When scission of SiHI2* into SiI2* and H* on Si-terminated MnP-type RhSi(011) (cell axes ordered b < a < c) is calculated with harmonic transition-state theory on r2SCAN+rVV10//rev-vdW-DF2 (remark: the same calculation in rev-vdW-DF2 missed its lab check on barriers), the log10 of the forward rate constant in s⁻¹ (200 °C) is 9.5, the log10 of the forward rate constant in s⁻¹ (300 °C) is 10.2, the log10 of the forward rate constant in s⁻¹ (400 °C) is 10.7 and the log10 of the backward rate constant in s⁻¹ (300 °C, per site at unit coverages) is 8.6.
We ran r2SCAN on aluminum substituted for silicon at the (112)[1-10] symmetrical tilt grain boundary in C11b-structured MoSi2 (Γ = 1/0.82 atoms/nm²) (remark: not checked against measurements) and found that its segregation energy from a substitutional site in bulk MoSi2 (negative if bound) (most stable site) is -0.10 eV.
We ran BEEF-vdW on rescaled rev-vdW-DF2 geometries on diffusion of F toward the bulk at the Al/Co-terminated CoAl(110) surface (1.5 fluorine atoms nm⁻², surface to subsurface (depth ≤ 2.15 Å), most stable site in each region) (remark: not checked against measurements) and found that its overall barrier (without zero-point energy) is 4.12 eV.
When Si in place of one Cu atom 1.0 Å below the Al-terminated θ-CuAl2(001) surface is calculated with RPBE on rescaled rev-vdW-DF2 geometries (remark: the same calculation in rev-vdW-DF2 missed its lab check on pure metals; reference state: run without spin, though it may be magnetic), the segregation energy (from the like site 3.5 Å deep, negative if this site is favored) is -0.26 eV.
When the gas-phase dissociative electron attachment e⁻ + TeHPh → TePh + H⁻ is calculated with PBE0-D3(BJ)//ωB97X-D3(BJ) (remark: not checked against measurements), the thermochemical threshold energy at 0 K is 1.96 eV.
We ran HSE06 on r2SCAN geometries on an O atom (bonded to 2 Ga and 1 Zn; 2.48 Å from the defect) at interstitial H (charge -1; as a hydroxyl; nearest metals Ga at 2.3 Å, In at 2.4 Å, Ga at 2.4 Å, Ga at 2.6 Å and In at 3.0 Å) in amorphous InGaZnO4 (remark: such values missed their lab check; a learned potential made the glass; metals trap two of the electrons, and in HSE06 such forms are almost never as stable as charge +1; includes a lasting rearrangement of the glass; the sign means little, as η is near 1) and found that its quadrupole coupling C_Q of ¹⁷O is -4.14 MHz.
We ran RPBE + Boltzmann transport on LaCu2 (space group P6/mmm) (remark: the same calculation in r2SCAN missed its lab check) and found that its electron mean free path at 295 K, as ρλ over the phonon-limited resistivity (along a) is 6.33 nm, its electron mean free path at 295 K, as ρλ over the phonon-limited resistivity (along c) is 5.96 nm, its current-weighted electron mean free path at 295 K (along a) is 6.63 nm and its current-weighted electron mean free path at 295 K (along c) is 6.69 nm.
We ran rev-vdW-DF2 on carbon adatom on nitrogen-precovered ruthenium (0001) (5.9 × 10¹⁴ N atoms/cm²) (periodic surface cell of 1.02 square nanometres) (remark: this method missed its lab check on clean surfaces) and found that its formation energy (against CH4(g) and H2(g)) is 2.16 eV and its change in adsorption energy from the clean surface (positive if weaker) is 1.06 eV.
When BO* → B* + O* on Si-terminated tetragonal WSi2(112) is calculated with optB88-vdW//rev-vdW-DF2 (remark: the same calculation in rev-vdW-DF2 missed its lab check; the surface itself rearranges; a lower path, on which other bonds change too, may exist; the barrier may be too low, as DFT didn't follow the whole path), the activation barrier from the adsorbed reactant is 1.59 eV.
When one Al atom on free-standing pristine monolayer h-BN, at 2% biaxial tension is calculated with rev-vdW-DF2 on r2SCAN+rVV10 geometries (remark: not checked against measurements), the barrier to pass through the sheet from where it lands is 5.73 eV.
When an extra Rb atom in hydrogenated amorphous silicon nitride (SiN:H) with 20% H (Fermi level at mid-gap) is calculated with r2SCAN (remark: not checked against measurements; the glass is a bond-switching model; the guest binds to a flaw of the glass in some cells), the most stable charge state is 1 e.
We ran DLPNO-CCSD(T)/CBS//B3LYP-D4 plus ωB97M-V/SMD solvation on aqueous Si-O scission with H3PO4 as the etching species (Si(OH)2F-OSiH3 cluster for SiO2) (3 extra explicit H2O, [etchant] = 1 M, associative pathway) (remark: this method missed its lab check) and found that its Gibbs energy of the reactant complex relative to the separated reactants (25 °C) is 23.3 kJ/mol, its Gibbs energy of the first transition state relative to the separated reactants (Si-O forms, 25 °C) is 47.4 kJ/mol, its Gibbs energy of the intermediate relative to the separated reactants (adduct, 25 °C) is 46.9 kJ/mol, its Gibbs energy of the second transition state relative to the separated reactants (Si-O breaks and H transfer, 25 °C) is 81.2 kJ/mol and its Gibbs energy of the product complex relative to the separated reactants (25 °C) is 30.6 kJ/mol.
We ran optB88-vdW//rev-vdW-DF2 on the reaction Rh(cod)(Cp)* → Rh(Cp)* + cod* on Rh(111) precovered with 3.8 NH per nm² (1.57 nm² cell, cod: 1,5-cyclooctadiene) (remark: the same calculation in rev-vdW-DF2 missed its lab check on clean surfaces' barriers; DFT didn't follow the whole path; it binds differently on the clean surface; the clean surface's value is doubtful) and found that its energy of the transition state less that on the clean surface, both relative to the gas is 0.69 eV.
When a loss peak (mostly the scissor of NH2 bonded to two Si) in the infrared difference spectrum (after less before, reacting groups only, field normal to the surface, 20 cm-1 line width) of the step N-MoCl4* + NH3 → N-MoCl3(NH2)* + HCl (earlier: MoCl5 binds at N-H and loses Cl as HCl; one surface proton had also moved) on NH2/NH-terminated β-Si3N4(0001) (6.0 NH2 nm⁻², 6.0 NH nm⁻²) (slab model with a cell area of 1.5 nm²) is calculated with r2SCAN+rVV10 (remark: such values missed their lab check in r2SCAN+rVV10; the product may have lower forms), the harmonic wavenumber is 1580 cm-1.
When molybdenum adatom on the silicon-terminated Mo5Si3(110) surface is calculated with rev-vdW-DF2 (remark: this method missed its lab check), the formation energy (against Mo(s)) is 1.62 eV.
We ran transition-state theory on HSE06-D3(BJ)//r2SCAN+rVV10 on the reaction O-AlMe2* + N2O → O-AlMe(OMe)* + N2 (oxidant's insertion; following O-H* + AlMe3 → O-AlMe2* + CH4; the grafted Al is bonded to one O and one OH of the surface) on hydroxylated α-cristobalite SiO2(101) with 4.9 single silanols per nm² (1.63 nm² simulation cell) (remark: not checked against measurements) and found that its log10 of the rate of crossing the barrier in s⁻¹ (from the gas at 1 Torr, per free site, 100 °C) is -19.5, its log10 of the rate of crossing the barrier in s⁻¹ (from the gas at 1 Torr, per free site, 200 °C) is -14.7, its log10 of the rate of crossing the barrier in s⁻¹ (from the gas at 1 Torr, per free site, 300 °C) is -11.5, its log10 of the rate of crossing the barrier in s⁻¹ (from the gas at 1 Torr, per free site, 400 °C) is -9.2, its log10 of the rate constant of crossing the barrier in s⁻¹ (from the adsorbed state, 100 °C) is -13.1 and its log10 of the rate constant of crossing the barrier in s⁻¹ (from the adsorbed state, 200 °C) is -7.6.
We ran CCSD(T)//ωB97X-D3(BJ) on the gas-phase dissociative electron attachment e⁻ + TeOF3 → TeOF2⁻ + F (remark: not checked against measurements) and found that its thermochemical threshold energy at 0 K is -0.14 eV.
We ran LAK + Boltzmann transport with a constant mean free path on La5RuPb3 (space group P6_3/mcm, no. 193) (at the r2SCAN equilibrium geometry) (remark: not checked against measurements) and found that its transverse orbital magnetoresistance Δρ/ρ (averaged over three axes, with field times mean free path at 100 T nm) is 4.3 %, its transverse orbital magnetoresistance Δρ/ρ (averaged over three axes, with field times mean free path at 1000 T nm) is 110 %, its longitudinal orbital magnetoresistance Δρ/ρ (averaged over three axes, with field times mean free path at 100 T nm) is 2.4 % and its longitudinal orbital magnetoresistance Δρ/ρ (averaged over three axes, with field times mean free path at 1000 T nm) is 40 %.
We ran HSE06 on an O vacancy (charge +1; the missing O was bonded to 1 In and 3 Zn; nearest metals In at 1.9 Å, Zn at 2.0 Å, Zn at 2.1 Å, Zn at 2.3 Å and Zn at 3.4 Å) in amorphous indium zinc oxide with an atomic In:Zn ratio of 1:3 (remark: not checked against measurements; a learned potential made the glass; it may ionize in a larger cell) and found that its energy relative to the mean of the two neighbouring charge states (positive if this form is never stable) is 0.51 eV.
We ran PBEsol on r2SCAN geometries on one impact of a neutral 25 eV Ar atom on fluorinated monoclinic HfO2(-111) surface with 18.3 F atoms per nm² (incident along the normal, aimed at a point 0.1 Å from the middle of the widest gap between the top atoms, on a line that passes 1.73 Å from F 1.0 Å above the top and 1.85 Å from F 0.3 Å above the top, slab at 0 K) (remark: not checked against measurements; one trajectory, not a mean; too near zero to tell its sign) and found that its lasting energy change (of the relaxed slab and whatever left it, at rest, over the untouched slab and the free projectile) is 0.01 eV.
We ran r2SCAN on H interstitial in amorphous In-Zn-O (In:Zn = 5:1) (q = -1, O–H group with O–In = 2.10, 2.23, 2.30 Å and H···O = 2.25 Å to the next O) (remark: a learned potential made the glass; this method's wavenumbers just missed their lab check) and found that its harmonic O-H stretch wavenumber is 3581 cm-1, its O-H bond length is 0.974 Å and its Bader charge of H is 0.58 e.
When (In, Ta) co-doped monoclinic ZrO2 (P21/c) with 6.25% In and 6.25% Ta on the cation sites (stress-free, Zr28In2Ta2O64 SQS supercell, one configuration) is calculated with r2SCAN+rVV10, the effective coordination number of In is 6.5, the mean bond length of In is 2.192 Å, the effective coordination number of Zr is 6.7, the mean bond length of Zr is 2.141 Å, the effective coordination number of Ta is 6.6 and the mean bond length of Ta is 2.046 Å.
We ran HSE06 ΔSCF on an N atom (bonded to 3 Si at 1.72 to 1.80 Å; 3.5 Å from the defect's centre; 0.4 Å into the amorphous SiO2 from the interface) at a Si dangling bond (backed by three Si) (charge 0; spin moment 1 μB; 1.4 Å into the Si from the interface) in a stack of crystalline Si(001) with a nitrided SiO2 overlayer (remark: atoms' shifts narrowly missed their lab check; one small model of the interface; the mean of any spin-split line) and found that its core-level N 1s binding-energy shift (relative to the same atom without the defect) is -0.02 eV.
We ran HSE06-D3(BJ) on r2SCAN+rVV10 geometries on AbC AcB-stacked antiparallel bilayer HfS2 (registry given bottom first, anions in caps) (remark: not checked against measurements) and found that its electrostatic potential step (vacuum above minus below) is 24.3 mV.
When the reaction [C2H5O]* + Hf(MeCp)2Me(OMe) → Me* + [C2H5O]Hf(MeCp)2(OMe) (Hf(MeCp)2Me(OMe) = methoxo(methyl)bis(methylcyclopentadienyl)hafnium) at a full inhibitor layer of ethanol (bound by EtOH → C2H5O* + ½ H2; 6.7 per nm²) on clean (110) surface of tungsten (1.48 nm² surface unit cell, gas-phase pressure of 10 Pa) is calculated with transition-state theory on r2SCAN+rVV10 (remark: not checked against measurements; a higher saddle may lie on the way; an inhibitor lifts off the surface, over an unknown barrier; from a constrained structure, not a true saddle; includes a rearrangement of the surface; the separated products may be too high; the top may be a constrained point on the way into the layer; with estimated vibrations), the log10 of the net rate per site in s⁻¹, ignoring competing reactions (150 °C) is -32.5, the log10 of the net rate per site in s⁻¹, ignoring competing reactions (250 °C) is -27.3 and the log10 of the net rate per site in s⁻¹, ignoring competing reactions (350 °C) is -23.7.
We ran r2SCAN + T-matrix and Boltzmann transport on Er on C's site in C (space group Fd-3m) (charge -1, no free-carrier scattering) (remark: this method missed its lab check on dopants that give free carriers) and found that its threshold defect concentration (lowering the lattice thermal conductivity at 300 K by 10%) is 6.1e+17 cm⁻³ and its threshold defect concentration (lowering the lattice thermal conductivity at 300 K by 50%) is 1.3e+19 cm⁻³.
We ran scalar-relativistic CCSD(T) on an isolated pair of neutral Sc and Xe atoms (lowest electronic state found, relative to the separate atoms) (remark: not checked against measurements) and found that its interaction energy (0.9 Å apart) is 282.0 eV, its interaction energy (1 Å apart) is 194.9 eV, its interaction energy (1.1 Å apart) is 133.6 eV, its interaction energy (1.2 Å apart) is 92.79 eV, its interaction energy (1.3 Å apart) is 66.06 eV and its interaction energy (1.4 Å apart) is 47.52 eV.
When an Ag atom occupying a Si lattice site (Ag_Si) in 3C-SiC (space group F-43m, no. 216) is calculated with HSE06 (remark: less sure for a partly filled d or f shell), the transition level above valence band (+1/0) is 0.39 eV, the transition level below conduction band (+1/0) is 1.84 eV, the transition level above valence band (0/-1) is 1.58 eV and the transition level below conduction band (0/-1) is 0.64 eV.
When Ni on Rh(111) in pseudomorphic registry (2 ML) is calculated with r2SCAN+rVV10 (remark: the slab's magnetism may be an artefact), the work function is 4.43 eV, the shortest distance from the first layer to substrate Rh is 2.56 Å, the Bader charge per atom of the first layer is 0.18 e, the magnitude of the top layer's Hirshfeld spin moment per atom is 0.89 μB and the top layer's d-band centre relative to the Fermi level is -1.63 eV.
We ran PBEsol + Landauer transport on N at the Σ9 (221)[1-10] symmetric tilt grain boundary in bcc Mo (interstitial, 3.36 solute atoms per nm²) (remark: the same calculation in r2SCAN missed its lab check on pure metals' clean boundaries; may not be converged) and found that its specific resistance added to the clean boundary's is 0.224 fΩ m², its specific resistance is 1.07 fΩ m², its mean electron reflection probability is 57.0 % and its Landauer conductance per area is 0.5323 ×10¹⁵ S/m².
When Cr on Ga's site in alpha-Ga2O3 (space group R-3c) is calculated with DD-RSH-CAM (remark: this method missed its lab check on levels), the zero phonon line (electron capture at charge +1) is 4.31 eV, the relaxation energy (electron capture at charge +1) is 1.21 eV, the mean phonon energy (electron capture at charge +1) is 83 meV, the lower bound on the Huang Rhys factor (electron capture at charge +1) is 14.6, the classical barrier to nonradiative capture (electron capture at charge +1) is 1.99 eV and the emission peak if radiative (electron capture at charge +1) is 3.10 eV.
We ran HSE06 on the Pt–Zn complex (Pt_Si–Zn_Si) in diamond cubic Si (spin-polarized, total moment 0 μB at charge state 0 and 1 μB at charge state -1) (remark: such values missed their lab check) and found that its relaxation energy (charge 0, from the geometry of charge -1) is 0.15 eV, its Huang Rhys factor (charge 0, from the geometry of charge -1) is 15, its effective phonon energy (charge 0, along the 0/-1 configuration coordinate) is 10 meV, its relaxation energy (charge -1, from the geometry of charge 0) is 0.14 eV, its Huang Rhys factor (charge -1, from the geometry of charge 0) is 15 and its effective phonon energy (charge -1, along the 0/-1 configuration coordinate) is 9 meV.